First-principles data

Within optB86b-vdW on r2SCAN geometries, iron diffusion via vacancies in RuSi (Pm-3m) (on Ru's site, paired with a vacancy of Ru, rich limits set by the pure elements or spontaneous vacancies, ignoring other compounds) (remark: the same calculation in r2SCAN missed its lab check; an upper bound; diffusion in real samples may be far faster) is found to have an activation energy of diffusion with equilibrium vacancies (Ru-rich) of 4.89 eV and an activation energy of diffusion with equilibrium vacancies (Si-rich) of 4.29 eV.

Within RPBE on r2SCAN geometries, Ir migration by the vacancy mechanism in TaN (P-6m2) (on Ta's site, paired with a vacancy of Ta, rich limits set by the pure elements or spontaneous vacancies, ignoring other compounds) (remark: the same calculation in r2SCAN missed its lab check; may not be converged with the cell's size; diffusion in real samples may be far faster) is found to have an activation energy of diffusion with equilibrium vacancies (Ta-rich) of 5.11 eV and an activation energy of diffusion with equilibrium vacancies (N-rich) of 3.22 eV.

Lanthanum diffusion via vacancies in Nb (Im-3m) (on Nb's site, paired with a vacancy of Nb) was studied in optB86b-vdW on r2SCAN geometries (remark: the same calculation in r2SCAN missed its lab check on differences between solutes), where its activation energy of diffusion with equilibrium vacancies equals 2.95 eV and its activation energy of diffusion at a fixed vacancy concentration equals 0.15 eV.

Within optB86b-vdW on r2SCAN geometries, lanthanum diffusion via vacancies in NiAl (Pm-3m) (on Ni's site, paired with a vacancy of Ni, rich limits set by the pure elements or spontaneous vacancies, ignoring other compounds) (remark: the same calculation in r2SCAN missed its lab check; may not be converged with the cell's size; diffusion in real samples may be far faster) is found to have an activation energy of diffusion with equilibrium vacancies (Ni-rich) of 2.32 eV and an activation energy of diffusion with equilibrium vacancies (Al-rich) of 1.26 eV.